* amorphous SiO₂ with 4.1 × 10¹⁴ F atoms/cm², reaction F* + aniline → NHPh* + HF, 1.45 nm² surface unit cell, gas-phase pressure of 10 Pa: transition-state theory on r2SCAN+rVV10 (remark: not checked against measurements; one patch of a glass that a learned potential made; the slab has a lower form) Arrhenius activation energy of desorption of the gaseous product (250 °C) 0.29 eV, log10 of the prefactor of desorption of the gaseous product in s⁻¹ (250 °C) 15.1, log10 of the rate constant of desorption of the gaseous product in s⁻¹ (250 °C) 12.3